Relaxed structures from a DFT study of interstitial F near the interface of amorphous Al2O3 on amorphous InGaZn4O7

They can include metastable forms and reference structures, such as a clean host or a free molecule. Learned potentials proposed many of the starting structures, and made any amorphous part.

A periodic cell (Al52FGa11In11O155Zn44, net moment 1 μB), relaxed in r2SCAN:
274
Lattice="11 0 0 0 11 0 0 0 25.5228" pbc="T T T"
Al 3.624 1.358 0.042
Zn 3.564 4.398 0.045
Zn 0.554 1.331 0.201
O 5.516 3.893 0.178
O 8.56 7.752 0.179
Al 10.683 4.58 0.349
Zn 2.249 6.969 0.376
Zn 10.517 7.9 0.433
Zn 5.088 8.639 0.384
Ga 6.654 0.507 0.518
O 7.015 9.737 0.588
In 7.561 5.818 0.664
O 3.209 8.843 0.796
Zn 8.619 2.316 1.435
O 2.989 5.6 1.443
O 6.01 7.198 1.44
O 3.942 1.877 1.705
O 10.421 1.554 1.834
O 6.874 1.371 2.129
O 7.746 3.993 2.067
O 10.844 4.471 2.141
O 0.868 7.597 2.081
In 7.741 8.454 2.127
In 5.686 3.192 2.282
Zn 4.459 6.513 2.387
Zn 1.349 5.696 2.577
O 8.704 6.607 2.58
Zn 2.349 8.893 2.627
Zn 10.704 10.892 2.803
Ga 3.036 0.947 3.045
O 9.527 9.358 2.972
O 1.659 10.675 3.028
Zn 0.325 2.776 3.164
O 4.851 4.87 3.336
Zn 10.464 7.66 3.501
In 8.926 4.814 3.644
O 3.781 7.9 3.621
O 6.942 9.575 3.67
Zn 6.31 0.613 3.846
O 2.149 2.427 3.804
O 4.399 10.975 3.799
O 5.475 2.498 4.393
O 1.931 5.457 4.446
Zn 5.239 8.958 4.436
Ga 8.639 10.001 4.624
O 10.178 3.359 4.702
In 3.406 3.839 4.681
O 10.265 0.155 4.797
Zn 5.716 5.747 4.845
O 0.906 8.354 4.817
O 9.931 6.301 5.056
Zn 2.591 7.29 5.069
Zn 1.004 10.3 5.21
O 7.543 5.005 5.278
O 7.656 0.432 5.367
O 6.333 7.38 5.578
Zn 4.296 0.557 5.668
In 0.355 4.817 5.748
O 8.892 8.636 5.849
Zn 9.412 1.579 5.907
Ga 8.104 6.843 5.925
O 2.442 0.248 6.129
O 4.642 4.644 6.11
In 6.442 3.233 6.191
O 5.008 9.759 6.199
O 1.824 3.586 6.63
In 10.749 7.928 6.576
O 3.246 7.713 6.828
Zn 6.607 10.792 6.898
O 5.392 1.458 7.033
Zn 1.518 1.649 6.969
O 8.194 2.475 7.16
Zn 5.328 8.144 7.242
O 0.551 6.151 7.439
O 0.786 9.499 7.384
Zn 2.857 9.617 7.355
O 10.7 1.497 7.549
O 8.698 6.828 7.747
Zn 4.678 5.108 7.993
O 6.247 4.025 8.236
Zn 2.336 6.78 8.218
O 6.679 9.598 8.407
Ga 1.979 3.82 8.498
O 5.582 6.754 8.542
Zn 0.021 10.832 8.538
Zn 4.251 1.179 8.575
Zn 9.708 2.856 8.551
O 2.544 2.078 8.783
Zn 6.994 2.33 8.809
Zn 7.292 5.588 8.879
O 3.831 10.295 8.916
Zn 10.241 5.707 8.955
O 3.099 5.114 9.104
In 8.249 8.466 9.094
O 0.402 3.966 9.415
O 8.799 4.446 9.404
O 9.473 10.081 9.577
O 5.69 1.375 9.944
O 2.355 7.665 9.869
O 8.588 1.994 10.079
Zn 5.647 10.215 10.086
O 1.107 10.917 10.156
O 10.446 7.088 10.298
O 7.5 7.04 10.412
Zn 5.479 7.264 10.403
In 2.798 9.567 10.654
Ga 8.547 0.298 10.763
In 2.11 1.649 10.85
Ga 8.423 3.636 11.142
Ga 1.1 7.19 11.098
Zn 3.463 5.062 11.235
Zn 10.731 9.763 11.191
O 3.638 3.144 11.318
O 4.722 8.822 11.251
O 7.179 10.281 11.3
Ga 5.366 2.452 11.418
O 6.609 3.865 11.412
Zn 0.383 4.359 11.379
Zn 8.939 6.94 11.719
O 3.327 0.258 11.799
O 9.601 4.892 11.925
O 4.92 6.115 11.945
O 1.169 8.779 12.014
O 9.821 0.22 12.104
O 0.719 2.583 12.112
O 1.686 5.697 12.079
O 9.361 8.638 12.607
O 8.552 2.5 12.822
Zn 6.479 5.338 12.771
Ga 10.25 1.745 12.926
Zn 4.631 7.805 13
Zn 7.682 9.556 13.023
O 5.414 1.634 13.1
Al 3.978 0.539 13.376
O 8.017 6.301 13.593
Zn 10.959 8.741 13.675
Zn 9.827 5.536 13.782
O 2.902 7.502 13.881
Zn 1.623 2.879 14.077
Al 1.901 5.952 14.065
O 6.253 8.313 14.08
Zn 4.499 3.074 14.175
O 3.016 1.648 14.292
O 3.007 4.439 14.255
O 0.47 4.476 14.306
O 0.222 6.917 14.339
O 4.158 10.01 14.309
Ga 7.655 2.858 14.367
O 6.319 4.123 14.389
O 10.99 1.654 14.576
O 7.197 10.575 14.627
O 1.207 9.852 14.709
F 9.161 3.934 14.928
Al 2.763 8.963 14.875
Al 7.527 7.37 14.96
Al 5.713 9.773 15.237
Al 0.351 0.199 15.521
O 7.821 1.862 15.886
O 8.896 8.014 15.863
O 9.742 10.535 15.944
Al 8.084 0.146 15.994
Al 10.799 3.865 15.961
O 4.404 5.7 16.029
O 1.924 6.021 16.035
Al 5.962 4.808 16.095
Al 0.322 6.757 16.138
O 4.665 3.238 16.186
Al 3.053 4.405 16.184
O 6.851 6.391 16.236
O 1.559 3.296 16.267
O 3.117 8.492 16.53
O 5.337 0.183 16.552
O 10.174 5.532 16.622
O 6.18 8.867 16.696
Al 9.745 9.055 16.945
O 0.962 0.59 17.038
O 7.43 4.186 17.028
O 0.35 8.283 17.042
Al 4.907 1.784 17.161
O 9.959 2.997 17.227
Al 3.481 6.515 17.385
Al 1.663 2.051 17.527
Al 8.05 2.591 17.558
Al 8.617 5.401 17.554
O 7.729 10.895 17.737
Al 6.43 7.46 17.792
Al 1.935 8.731 17.82
O 3.328 1.573 17.958
O 3.126 4.738 17.96
Al 6.05 10.209 17.966
O 6.237 2.333 18.253
O 5.015 6.579 18.426
O 7.793 6.606 18.579
O 2.413 7.249 18.606
O 9.55 9.451 18.677
O 2.214 10.085 18.861
O 8.892 1.873 19.019
O 1.161 2.947 18.96
Al 10.277 3.106 19.071
O 9.185 4.575 19.114
O 6.028 8.817 19.111
Al 8.956 0.12 19.229
O 5.088 0.127 19.32
Al 3.331 0.384 19.271
Al 2.544 4.197 19.514
Al 5.771 3.105 19.748
O 3.974 3.105 20.131
O 6.464 4.705 20.066
O 1.146 5.318 20.061
Al 5.198 5.942 20.069
Al 10.028 8.51 20.073
Al 8.193 5.633 20.158
O 0.752 8.424 20.179
O 10.7 0.26 20.297
Al 2.031 6.985 20.328
O 9.363 6.996 20.475
Al 1.197 10.162 20.452
O 3.578 5.584 20.634
Al 5.064 8.646 20.584
O 7.783 10.836 20.567
Al 6.119 0.338 20.835
O 2.473 0.434 20.825
O 10.542 3.049 20.932
O 3.331 8.343 20.982
O 5.934 2.057 21.166
O 5.864 7.152 21.2
Al 0.57 4.388 21.418
Al 10.752 1.456 21.672
O 9.528 9.193 21.654
O 5.325 9.994 21.67
Al 4.29 2.622 21.866
O 2.183 3.783 22.042
O 8.372 5.559 22.033
O 1.842 6.65 22.143
Al 9.038 7.308 22.196
Al 8.424 10.502 22.24
O 0.975 10.066 22.394
O 9.248 1.149 22.542
Al 3.289 5.341 22.51
Al 2.363 0.327 22.612
O 3.981 1.151 22.803
O 4.721 4.085 22.823
Al 2.983 8.076 22.756
O 1.075 1.628 22.943
O 6.86 0.316 23.038
O 10.789 4.82 22.968
O 7.64 7.942 23.015
Al 5.982 7.218 23.091
O 4.217 6.83 23.169
Al 8.957 4.588 23.345
O 10.443 7.498 23.291
O 7.554 3.384 23.407
Al 10.63 9.314 23.391
Al 5.091 10.572 23.398
O 3.28 9.845 23.503
Al 7.91 1.667 23.57
Al 0.828 6.361 23.664
Al 1.645 3.273 23.772
O 8.982 9.951 23.909
Al 6.042 4.219 24.011
O 2.283 5.098 24.094
O 5.765 8.867 24.108
O 6.539 5.882 24.22
O 1.946 7.868 24.236
Al 7.708 8.897 24.56
O 3.024 2.746 24.758
Al 2.13 9.571 25.02
O 5.055 0.415 25.105
O 0.398 3.162 25.112
O 9.074 4.736 25.132
O 0.305 9.539 25.109
O 8.028 1.488 25.296
O 0.346 6.144 25.432
O 2.18 0.327 25.497

A periodic cell (Al52FGa11In11O155Zn44, charge +1), relaxed in r2SCAN:
274
Lattice="11 0 0 0 11 0 0 0 25.5228" pbc="T T T"
O 2.187 0.32 0.009
Zn 3.571 4.393 0.045
Al 3.627 1.355 0.05
Zn 0.558 1.33 0.187
O 5.52 3.891 0.18
O 8.565 7.756 0.189
Zn 2.277 6.946 0.346
Al 10.687 4.583 0.353
Zn 10.528 7.901 0.421
Zn 5.096 8.644 0.386
Ga 6.661 0.51 0.513
O 7.018 9.739 0.596
In 7.563 5.826 0.658
O 3.215 8.831 0.796
Zn 8.625 2.325 1.425
O 2.998 5.597 1.449
O 6.02 7.206 1.456
O 3.952 1.876 1.715
O 10.427 1.559 1.835
O 6.884 1.374 2.127
O 7.752 4.003 2.066
O 0.867 7.601 2.09
In 7.75 8.464 2.131
O 10.845 4.477 2.15
In 5.697 3.194 2.275
Zn 4.467 6.51 2.387
Zn 1.353 5.707 2.573
O 8.716 6.625 2.605
Zn 2.355 8.882 2.614
Zn 10.703 10.897 2.787
Ga 3.042 0.946 3.045
O 9.534 9.365 2.991
O 1.664 10.667 3.05
Zn 0.325 2.779 3.165
O 4.856 4.865 3.346
Zn 10.464 7.652 3.496
In 8.931 4.818 3.642
O 3.792 7.899 3.629
O 6.956 9.594 3.687
Zn 6.322 0.613 3.839
O 2.149 2.418 3.817
O 4.403 10.974 3.816
O 5.501 2.482 4.39
Zn 5.251 8.955 4.425
O 1.933 5.469 4.453
Ga 8.661 10.002 4.637
O 10.176 3.359 4.713
In 3.397 3.849 4.671
O 10.282 0.163 4.804
Zn 5.717 5.752 4.849
O 0.92 8.359 4.829
O 9.93 6.312 5.074
Zn 2.605 7.3 5.079
Zn 1.046 10.313 5.145
O 7.544 5.007 5.278
O 7.684 0.445 5.385
O 6.332 7.381 5.597
Zn 4.299 0.555 5.677
In 0.355 4.824 5.75
Zn 9.418 1.577 5.911
Ga 8.11 6.842 5.931
O 8.888 8.648 5.881
O 2.447 0.234 6.146
O 4.646 4.626 6.108
In 6.447 3.232 6.17
O 5.039 9.762 6.192
O 1.818 3.584 6.631
In 10.758 7.94 6.571
O 3.276 7.731 6.846
Zn 6.623 10.791 6.899
O 5.403 1.453 7.042
Zn 1.511 1.649 6.955
O 8.192 2.477 7.166
Zn 5.332 8.163 7.256
O 0.559 6.162 7.441
O 0.792 9.476 7.438
Zn 2.815 9.618 7.388
O 10.69 1.499 7.544
O 8.683 6.812 7.758
Zn 4.674 5.09 7.986
O 6.261 4.028 8.228
Zn 2.338 6.78 8.22
O 6.65 9.552 8.394
Ga 1.976 3.815 8.497
O 5.582 6.738 8.529
Zn 0.013 10.836 8.538
Zn 4.244 1.181 8.578
Zn 9.721 2.863 8.566
O 2.533 2.069 8.78
Zn 6.991 2.325 8.803
Zn 7.295 5.584 8.879
O 3.836 10.289 8.925
Zn 10.243 5.714 8.95
O 3.101 5.109 9.096
In 8.258 8.456 9.097
O 0.395 3.97 9.41
O 8.797 4.45 9.411
O 9.455 10.088 9.565
O 5.694 1.371 9.94
O 2.359 7.657 9.877
O 8.578 1.995 10.073
Zn 5.63 10.204 10.082
O 1.096 10.917 10.159
O 10.429 7.1 10.295
O 7.487 7.032 10.407
Zn 5.465 7.248 10.397
In 2.785 9.561 10.665
Ga 8.53 0.299 10.753
In 2.107 1.647 10.854
Ga 1.087 7.188 11.095
Ga 8.413 3.632 11.15
Zn 3.451 5.059 11.245
O 4.721 8.812 11.242
Zn 10.72 9.771 11.187
O 3.634 3.142 11.301
O 7.173 10.251 11.273
Ga 5.36 2.451 11.416
O 6.598 3.868 11.401
Zn 0.376 4.351 11.383
Zn 8.925 6.934 11.718
O 3.331 0.253 11.792
O 9.592 4.891 11.92
O 4.917 6.116 11.938
O 1.152 8.78 12.007
O 9.791 0.213 12.1
O 0.704 2.573 12.102
O 1.676 5.694 12.069
O 9.352 8.639 12.605
O 8.543 2.501 12.819
Zn 6.473 5.333 12.771
Ga 10.239 1.737 12.923
Zn 4.63 7.8 13.008
Zn 7.671 9.562 13.021
O 5.409 1.633 13.096
Al 3.975 0.535 13.376
O 8.017 6.304 13.584
Zn 10.95 8.738 13.678
Zn 9.823 5.529 13.785
O 2.893 7.503 13.867
Zn 1.611 2.876 14.083
Al 1.901 5.944 14.061
O 6.254 8.32 14.068
Zn 4.492 3.079 14.172
O 3.004 4.437 14.244
O 3.019 1.655 14.281
O 0.454 4.475 14.299
O 0.214 6.918 14.331
O 4.154 10.006 14.305
Ga 7.651 2.858 14.372
O 6.313 4.123 14.382
O 10.983 1.639 14.567
O 7.192 10.582 14.619
O 1.203 9.847 14.703
F 9.151 3.936 14.929
Al 2.759 8.959 14.875
Al 7.52 7.374 14.956
Al 5.708 9.781 15.24
Al 0.343 0.191 15.52
O 7.818 1.862 15.886
O 8.893 8.009 15.857
O 9.735 10.525 15.938
Al 8.079 0.144 15.995
Al 10.797 3.874 15.964
O 4.403 5.715 16.02
O 1.919 6.018 16.019
Al 5.955 4.808 16.096
Al 0.322 6.762 16.134
O 4.666 3.245 16.183
Al 3.051 4.413 16.169
O 6.822 6.401 16.218
O 1.555 3.298 16.259
O 5.337 0.186 16.547
O 3.113 8.485 16.527
O 10.179 5.535 16.623
O 6.185 8.871 16.69
Al 9.738 9.05 16.949
O 0.955 0.595 17.032
O 7.434 4.196 17.023
O 0.347 8.284 17.037
Al 4.908 1.788 17.159
O 9.952 3.009 17.228
Al 3.486 6.519 17.383
Al 1.664 2.052 17.523
Al 8.046 2.593 17.558
Al 8.641 5.382 17.573
O 7.727 10.894 17.736
Al 6.432 7.458 17.785
Al 1.932 8.728 17.822
O 3.119 4.739 17.949
O 3.328 1.573 17.951
Al 6.049 10.21 17.966
O 6.237 2.341 18.25
O 5.019 6.569 18.422
O 7.801 6.602 18.562
O 2.414 7.246 18.604
O 9.547 9.45 18.677
O 2.213 10.088 18.854
O 8.892 1.872 19.016
O 1.161 2.948 18.954
Al 10.279 3.1 19.077
O 9.19 4.572 19.129
O 6.017 8.81 19.104
Al 8.957 0.12 19.232
O 5.09 0.129 19.317
Al 3.332 0.386 19.268
Al 2.544 4.199 19.508
Al 5.772 3.108 19.749
O 3.974 3.109 20.125
O 6.467 4.708 20.067
O 1.149 5.314 20.062
Al 5.199 5.943 20.074
Al 10.027 8.512 20.075
Al 8.19 5.634 20.165
O 0.752 8.423 20.171
O 10.699 0.257 20.296
Al 2.032 6.984 20.327
Al 1.198 10.162 20.448
O 9.349 7.003 20.474
O 3.578 5.587 20.633
Al 5.061 8.649 20.586
O 7.781 10.834 20.567
Al 6.118 0.341 20.836
O 2.473 0.436 20.821
O 10.551 3.043 20.935
O 3.327 8.346 20.981
O 5.932 2.06 21.166
O 5.864 7.156 21.201
Al 0.577 4.384 21.42
Al 10.755 1.45 21.676
O 9.532 9.194 21.658
O 5.322 9.997 21.67
Al 4.285 2.627 21.865
O 2.19 3.78 22.049
O 8.376 5.56 22.038
O 1.842 6.649 22.143
Al 9.036 7.309 22.199
Al 8.423 10.502 22.242
O 0.979 10.063 22.389
O 9.249 1.147 22.541
Al 3.292 5.344 22.512
Al 2.367 0.326 22.607
O 3.981 1.155 22.803
O 4.722 4.088 22.825
Al 2.98 8.082 22.754
O 6.86 0.319 23.038
O 1.077 1.623 22.953
O 10.795 4.819 22.971
O 7.64 7.941 23.021
Al 5.981 7.223 23.093
O 4.216 6.838 23.17
Al 8.964 4.588 23.347
O 10.441 7.499 23.296
O 7.558 3.388 23.41
Al 10.631 9.317 23.387
Al 5.091 10.577 23.399
O 3.279 9.851 23.508
Al 7.912 1.67 23.567
Al 0.825 6.361 23.661
Al 1.647 3.272 23.776
O 8.983 9.953 23.912
Al 6.045 4.221 24.01
O 2.29 5.101 24.101
O 5.768 8.872 24.112
O 6.533 5.886 24.227
O 1.943 7.873 24.234
Al 7.71 8.899 24.563
O 3.021 2.741 24.768
Al 2.133 9.571 25.024
O 5.058 0.417 25.108
O 0.399 3.164 25.117
O 9.078 4.741 25.135
O 0.308 9.546 25.109
O 8.036 1.49 25.294
O 0.355 6.145 25.437

A periodic cell (Al52FGa11In11O155Zn44, charge -1), relaxed in HSE06:
274
Lattice="11 0 0 0 11 0 0 0 25.5228" pbc="T T T"
Al 3.628 1.355 0.005
Zn 3.572 4.401 0.032
Zn 0.558 1.341 0.175
O 5.517 3.884 0.161
O 8.566 7.763 0.163
Al 10.696 4.591 0.319
Zn 2.237 6.989 0.359
Zn 10.521 7.907 0.416
Zn 5.091 8.637 0.355
Ga 6.657 0.504 0.489
O 7.019 9.737 0.556
In 7.579 5.828 0.655
O 3.205 8.851 0.759
Zn 8.617 2.299 1.422
O 2.989 5.619 1.411
O 6.003 7.202 1.411
O 3.95 1.858 1.67
O 10.428 1.547 1.81
O 7.753 3.986 2.043
O 6.872 1.359 2.096
O 10.863 4.479 2.1
O 0.861 7.601 2.074
In 7.735 8.453 2.092
In 5.701 3.187 2.262
Zn 4.455 6.516 2.372
O 8.649 6.586 2.535
Zn 1.355 5.701 2.555
Zn 2.353 8.912 2.595
Zn 10.717 10.885 2.795
O 9.515 9.355 2.931
Ga 3.035 0.957 3.019
O 1.667 10.691 2.961
Zn 0.313 2.79 3.135
O 4.823 4.855 3.299
Zn 10.457 7.676 3.503
In 8.899 4.82 3.629
O 3.768 7.908 3.599
O 6.93 9.572 3.616
O 4.38 0.015 3.818
Zn 6.288 0.639 3.845
O 2.158 2.448 3.757
O 5.577 2.526 4.338
O 1.918 5.467 4.434
Zn 5.268 8.918 4.429
Ga 8.607 9.99 4.576
O 10.159 3.376 4.653
In 3.372 3.857 4.653
O 10.233 0.143 4.766
Zn 5.708 5.685 4.827
O 0.86 8.35 4.835
O 9.918 6.284 4.998
Zn 2.561 7.327 5.049
O 7.542 5.01 5.269
Zn 0.911 10.271 5.291
O 7.647 0.402 5.354
O 6.276 7.345 5.547
Zn 4.218 0.444 5.705
In 0.332 4.814 5.71
O 8.859 8.596 5.756
Zn 9.369 1.536 5.918
Ga 8.048 6.839 5.9
O 4.626 4.59 6.072
O 2.369 0.199 6.172
In 6.414 3.194 6.184
O 5.062 9.729 6.173
O 1.746 3.549 6.594
In 10.667 7.888 6.569
O 3.184 7.765 6.813
Zn 6.587 10.799 6.9
O 5.329 1.442 6.992
Zn 1.478 1.637 6.996
O 8.15 2.441 7.154
Zn 5.25 8.127 7.239
O 0.47 6.131 7.397
O 0.654 9.483 7.374
O 10.651 1.461 7.549
Zn 2.71 9.595 7.453
O 8.66 6.878 7.715
Zn 4.662 5.083 7.98
O 6.238 4.027 8.193
Zn 2.279 6.766 8.177
O 6.665 9.641 8.438
Ga 1.934 3.816 8.469
O 5.561 6.751 8.541
Zn 4.228 1.178 8.572
Zn 9.68 2.836 8.558
Zn 10.953 10.815 8.576
O 2.512 2.084 8.792
Zn 6.974 2.361 8.833
O 3.03 5.138 8.904
Zn 7.269 5.595 8.869
O 3.785 10.3 8.918
Zn 10.22 5.689 8.971
In 8.181 8.465 9.107
O 0.362 3.95 9.399
O 8.76 4.436 9.385
O 9.417 10.058 9.606
O 2.271 7.738 9.79
O 5.659 1.391 9.937
O 8.557 1.994 10.093
Zn 5.623 10.203 10.115
O 1.087 10.919 10.156
O 10.451 7.059 10.306
O 7.474 7.039 10.418
Zn 5.405 7.173 10.429
In 2.778 9.569 10.669
Ga 8.519 0.299 10.784
In 2.097 1.643 10.857
Ga 8.409 3.641 11.147
Ga 1.118 7.186 11.075
O 4.688 8.785 11.236
Zn 10.703 9.751 11.208
O 3.628 3.131 11.334
O 7.138 10.323 11.35
Ga 5.356 2.444 11.43
O 6.6 3.858 11.432
Zn 0.362 4.363 11.372
Zn 8.939 6.946 11.717
O 3.307 0.25 11.807
O 9.575 4.896 11.909
Zn 3.473 4.905 12.033
O 1.167 8.773 11.999
O 9.814 0.24 12.09
O 0.705 2.584 12.092
O 1.625 5.719 12.119
O 4.957 6.118 12.062
O 9.37 8.652 12.598
O 8.559 2.517 12.845
Zn 6.531 5.327 12.828
Ga 10.249 1.749 12.933
Zn 4.639 7.838 13.041
Zn 7.694 9.564 13.043
O 5.404 1.614 13.093
Al 3.971 0.529 13.384
O 8.042 6.323 13.622
Zn 10.986 8.748 13.674
Zn 9.848 5.531 13.787
O 2.889 7.511 13.897
Zn 1.617 2.864 14.073
O 3.056 4.496 14.138
Al 1.841 5.964 14.114
O 6.279 8.325 14.114
Zn 4.493 3.007 14.241
O 3.032 1.62 14.318
O 4.176 9.995 14.313
Ga 7.69 2.869 14.404
O 6.336 4.106 14.426
O 0.446 4.511 14.351
O 0.23 6.972 14.39
O 10.963 1.632 14.578
O 1.222 9.873 14.726
O 7.218 10.578 14.661
Al 2.763 8.967 14.89
F 9.141 3.955 14.98
Al 7.55 7.38 14.988
Al 5.73 9.776 15.253
Al 0.368 0.217 15.535
O 7.842 1.86 15.916
O 8.891 8.046 15.902
Al 8.107 0.147 16.021
Al 10.831 3.911 15.966
O 1.935 6.02 16.048
O 9.765 10.548 15.987
Al 5.973 4.819 16.113
O 4.44 5.72 16.073
O 4.673 3.248 16.21
Al 3.086 4.45 16.152
Al 0.332 6.768 16.162
O 1.606 3.326 16.255
O 6.906 6.388 16.273
O 3.126 8.51 16.541
O 5.356 0.191 16.567
O 10.179 5.562 16.666
O 6.164 8.866 16.719
O 0.989 0.626 17.041
Al 9.767 9.067 16.965
O 7.427 4.186 17.058
O 0.362 8.286 17.075
Al 4.925 1.789 17.178
O 9.995 3.025 17.228
Al 3.525 6.508 17.417
Al 1.696 2.086 17.51
Al 8.605 5.42 17.549
Al 8.079 2.607 17.566
Al 6.448 7.471 17.817
Al 1.952 8.729 17.824
O 7.742 10.883 17.756
O 3.347 1.58 17.971
O 3.15 4.746 17.962
Al 6.063 10.213 17.973
O 6.253 2.329 18.274
O 5.032 6.616 18.476
O 7.798 6.608 18.61
O 2.432 7.251 18.611
O 9.569 9.455 18.695
O 2.215 10.084 18.865
O 8.929 1.869 19.002
O 1.185 2.964 18.953
Al 10.301 3.119 19.055
O 9.185 4.57 19.114
O 6.074 8.835 19.132
Al 8.968 0.121 19.227
O 5.087 0.121 19.32
Al 3.331 0.382 19.265
Al 2.559 4.203 19.502
Al 5.777 3.111 19.754
O 3.985 3.116 20.134
O 6.472 4.704 20.084
O 1.17 5.321 20.061
Al 5.216 5.946 20.092
Al 10.05 8.507 20.078
Al 8.21 5.633 20.157
O 0.772 8.427 20.194
O 10.709 0.259 20.303
Al 2.056 6.984 20.326
O 9.388 6.993 20.478
Al 1.203 10.168 20.451
O 3.596 5.587 20.643
Al 5.088 8.645 20.58
O 7.796 10.858 20.567
Al 6.125 0.341 20.822
O 2.48 0.433 20.822
O 10.563 3.051 20.918
O 3.358 8.336 20.978
O 5.93 2.055 21.168
O 5.879 7.158 21.215
Al 0.591 4.385 21.406
O 9.532 9.195 21.649
Al 10.763 1.46 21.661
O 5.338 10.001 21.66
Al 4.288 2.627 21.863
O 2.2 3.782 22.036
O 8.383 5.564 22.028
O 1.861 6.648 22.133
Al 9.047 7.309 22.19
Al 8.439 10.515 22.23
O 0.977 10.081 22.395
O 9.26 1.159 22.536
Al 3.297 5.34 22.504
Al 2.365 0.334 22.608
Al 3.006 8.07 22.742
O 3.979 1.157 22.802
O 4.729 4.082 22.825
O 1.081 1.639 22.926
O 10.8 4.823 22.949
O 6.873 0.318 23.026
O 7.654 7.934 23.017
Al 5.995 7.217 23.089
O 4.231 6.823 23.172
Al 8.969 4.596 23.334
O 10.456 7.5 23.272
O 7.568 3.391 23.398
Al 10.637 9.312 23.375
Al 5.097 10.57 23.38
O 3.292 9.84 23.476
Al 7.915 1.673 23.552
Al 0.84 6.364 23.642
Al 1.65 3.282 23.757
O 8.992 9.955 23.893
Al 6.053 4.22 24.006
O 2.286 5.101 24.079
O 5.773 8.866 24.083
O 6.549 5.879 24.22
O 1.954 7.874 24.205
Al 7.717 8.902 24.543
O 3.017 2.753 24.752
Al 2.132 9.574 24.979
O 5.059 0.409 25.079
O 0.398 3.17 25.084
O 9.085 4.752 25.113
O 0.313 9.533 25.088
O 8.027 1.489 25.273
O 2.18 0.334 25.427
O 0.353 6.156 25.406
